{"compound": "perovskite iron(II) titanate", "space_group": "Pnma, No. 62", "system": "(110) surface plane, Fe-terminated, with O and O beneath, from the bulk band edges", "method": "r²SCAN+U", "conduction band minimum below the vacuum level [eV]": 4.21}
{"compound": "hexagonal yttrium indium oxide (YInO3)", "space_group": "P6_3cm, No. 185", "system": "(11-20) surface plane, O-terminated, with 2 O, 3 In, 2 O, O and Y6O6 beneath, from the bulk band edges", "method": "r2SCAN meta-GGA", "conduction band minimum below the vacuum level [eV]": 3.41}
{"compound": "rhombohedral rubidium calcium bromide (Rb4CaBr6)", "space_group": "R-3c, No. 167", "system": "(10-11) surface plane, Br-terminated, with 2 Rb beneath, from the bulk band edges", "method": "HSE06 hybrid DFT", "conduction band minimum below the vacuum level [eV]": 0.91}
{"compound": "orthorhombic ErPS", "space_group": "Pnma, No. 62", "system": "(101) surface plane, Er-terminated, with Er and S beneath, from the bulk band edges", "method": "r2SCAN meta-GGA", "remark": "4f levels left out", "conduction band minimum below the vacuum level [eV]": 3.86}
{"compound": "cubic hafnia", "space_group": "Fm-3m, No. 225", "system": "(111) surface plane, O-terminated, with Hf beneath, from the bulk band edges", "method": "r2SCAN meta-GGA", "conduction band minimum below the vacuum level [eV]": 2.81, "expt.": "HfO2 (phase not stated): electron affinity = 2.5 eV"}
{"compound": "trigonal barium zirconium titanium oxide (Ba3Zr2TiO9)", "space_group": "P-3m1, No. 164", "system": "(01-11) surface plane, Zr2TiO6-terminated, with Ba3O3 beneath, from the bulk band edges", "method": "r2SCAN meta-GGA", "conduction band minimum below the vacuum level [eV]": 3.10}
{"compound": "orthorhombic magnesium tantalum sulfide (MgTa2S4)", "space_group": "Imm2, No. 44", "system": "(010) surface plane, terminated by 2 S, with 2 Ta beneath, from the bulk band edges", "method": "r2SCAN meta-GGA", "conduction band minimum below the vacuum level [eV]": 5.30}
{"compound": "IrSb2", "space_group": "P21/c", "system": "(001) surface, ending in Sb over Sb and Ir, from the bulk band edges", "method": "r2SCAN meta-GGA", "conduction band minimum below the vacuum level [eV]": 4.19}
{"compound": "orthorhombic barium strontium oxide (Ba2SrO3)", "space_group": "Immm, No. 71", "system": "(101) surface plane, BaO-terminated, with SrO beneath, from the bulk band edges", "method": "r2SCAN meta-GGA", "conduction band minimum below the vacuum level [eV]": 0.59}
{"compound": "orthorhombic zinc aluminum chromium sulfide (ZnAlCrS4)", "space_group": "Imma, No. 74", "system": "(101) surface plane, terminated by half a plane of Al, with Zn beneath, from the bulk band edges", "method": "r2SCAN meta-GGA", "conduction band minimum below the vacuum level [eV]": 3.52}
{"compound": "NbBr4", "space_group": "C2/m", "system": "(20-1) surface, ending in 3 Br over Br, from the bulk band edges", "method": "HSE06 hybrid DFT", "conduction band minimum below the vacuum level [eV]": 5.05}
{"compound": "trigonal magnesium aluminum selenide (Mg2Al2Se5)", "space_group": "P-3m1, No. 164", "system": "(0001) surface plane, Se-terminated, with Al beneath, from the bulk band edges", "method": "HSE06 hybrid DFT", "conduction band minimum below the vacuum level [eV]": 3.28}
{"compound": "C26H20N4O18Tb2", "space_group": "P-1", "system": "(001) surface, ending in O (out of HO) over HN (out of H2N), H (out of H2N), C, C, H (out of HO) and C, from the bulk band edges", "method": "HSE06 hybrid DFT", "remark": "4f levels left out", "conduction band minimum below the vacuum level [eV]": 3.23}
{"compound": "tetragonal potassium magnesium chloride (K2MgCl4)", "space_group": "I4/mmm, No. 139", "system": "(001) surface plane, Cl-terminated, with K beneath, from the bulk band edges", "method": "HSE06 hybrid DFT", "conduction band minimum below the vacuum level [eV]": 0.77}
{"compound": "alpha-strontium phosphate", "space_group": "R-3m, No. 166", "system": "(01-15) surface plane, O-terminated, with 2 O beneath, from the bulk band edges", "method": "HSE06 hybrid DFT", "conduction band minimum below the vacuum level [eV]": 0.43}
{"compound": "SrNiO3", "space_group": "P63mc", "system": "(11-20) surface, ending in O over SrNiO, from the bulk band edges", "method": "r²SCAN+U", "conduction band minimum below the vacuum level [eV]": 4.65}
{"compound": "VSbO5", "space_group": "C2/c", "system": "(110) surface, ending in O (out of VO) over V (out of VO) and O, from the bulk band edges", "method": "r2SCAN meta-GGA", "conduction band minimum below the vacuum level [eV]": 7.49}
{"compound": "monoclinic yttrium carbide (Y4C7)", "space_group": "P2_1/c, No. 14", "system": "(001) surface plane, Y-terminated, with 2 C beneath, from the bulk band edges", "method": "r2SCAN meta-GGA", "conduction band minimum below the vacuum level [eV]": 2.26}
{"compound": "BiO2", "space_group": "Pnna", "system": "(010) surface, ending in half a plane of Bi over O, from the bulk band edges", "method": "HSE06 hybrid DFT", "conduction band minimum below the vacuum level [eV]": 3.98}
{"compound": "Be2SnSiP4", "space_group": "I-4", "system": "(110) surface, ending in P over BeSi, from the bulk band edges", "method": "HSE06 hybrid DFT", "conduction band minimum below the vacuum level [eV]": 4.30}
{"compound": "double perovskite Ba2ScNbO6", "space_group": "Fm-3m", "system": "(111) surface, ending in half a plane of Sc over BaO3, from the bulk band edges", "method": "r2SCAN meta-GGA", "conduction band minimum below the vacuum level [eV]": 0.35}
{"compound": "triclinic rubidium lithium niobium sulfide (Rb2LiNbS4)", "space_group": "P-1, No. 2", "system": "(001) surface plane, Rb-terminated, with S beneath, from the bulk band edges", "method": "r²SCAN+rVV10", "conduction band minimum below the vacuum level [eV]": 2.03}
{"compound": "melilite-type Dy2Be2GeO7", "system": "(100) surface plane, O-terminated, with Dy beneath, from the bulk band edges", "method": "HSE06 hybrid DFT", "remark": "4f levels left out", "conduction band minimum below the vacuum level [eV]": 0.93}
{"compound": "tetragonal lanthanum molybdenum oxide (La2MoO5)", "space_group": "I4/m, No. 87", "system": "(211) surface plane, terminated by 4 O, with MoO beneath, from the bulk band edges", "method": "r²SCAN+U", "conduction band minimum below the vacuum level [eV]": 3.57}